(105) LaCo2B2 surface (space group I4/mmm), treated as non-magnetic / r2SCAN+rVV10 / work function φ: 3.02 eV